{"formula": "CdF2", "case": "freestanding sheet", "xc": "PBE+D3", "remark": "without LO-TO splitting", "highest-frequency Γ mode without LO–TO splitting [cm⁻¹]": 305}